DFT results

formula; system; method; remark; result
vacuum-separated ZrO2 (010) slab containing 6 cation planes and constructed from the antipolar orthorhombic structure (space group Pbca); indices for (a, b, c) = (10.1, 5.3, 5.1) Å, 5 H2O(ads) per 51 Å² on each side; r2SCAN+rVV10; not checked against measurements; "effective coordination number in cation layer 1 (counted from the surface, mean of both faces) 6.8; effective coordination number in cation layer 2 (counted from the surface, mean of both faces) 6.8; effective coordination number in cation layer 3 (counted from the surface, mean of both faces) 6.8"
vacuum-separated HfO2 (100) slab containing 6 cation planes and constructed from the antipolar orthorhombic structure (space group Pbca); indices w.r.t. 10.0×5.2×5.0 Å cell, O swapped for 2 Cl on both sides, 1× per side per 26 Å²; r2SCAN+rVV10; not checked against measurements; "effective coordination number in cation layer 1 (counted from the surface, mean of both faces) 6.2; effective coordination number in cation layer 2 (counted from the surface, mean of both faces) 6.8; effective coordination number in cation layer 3 (counted from the surface, mean of both faces) 6.9"
freestanding Hf0.5Zr0.5O2 membrane with (101) faces and 6 cation layers, derived from the tetragonal P42/nmc polymorph; orientation given for a 3.6 Å × 3.6 Å × 5.2 Å cell, alternating hafnium and zirconium planes, 1×2 lateral cell, bare surfaces; r2SCAN+rVV10; not checked against measurements; "effective coordination number in cation layer 1 (counted from the face with the higher vacuum level) 5.8; effective coordination number in cation layer 2 (counted from the face with the higher vacuum level) 6.9; effective coordination number in cation layer 3 (counted from the face with the higher vacuum level) 6.8; effective coordination number in cation layer 4 (counted from the face with the higher vacuum level) 6.7; effective coordination number in cation layer 5 (counted from the face with the higher vacuum level) 6.8; effective coordination number in cation layer 6 (counted from the face with the higher vacuum level) 5.7"